The (001) facet of SnP2O3Cl8 (No. 2) (outermost layer a half-occupied layer of Cl, subsurface a half-occupied layer of Cl and P, from the bulk band edges) was studied in hybrid DFT (HSE06), where its electron affinity χ equals 3.17 eV. The germanium–nitrogen complex (Ge_{La}–N_{O}) in A-La2O3 was studied in hybrid DFT (HSE06), where its metastable (+4/+3) CTL above the VBM equals 1.56 eV, its metastable (+4/+3) CTL below the CBM equals 3.74 eV, its metastable (+2/+1) CTL above the VBM equals 2.59 eV, its metastable (+2/+1) CTL below the CBM equals 2.71 eV, its metastable (+1/0) CTL above the VBM equals 1.55 eV and its metastable (+1/0) CTL below the CBM equals 3.75 eV.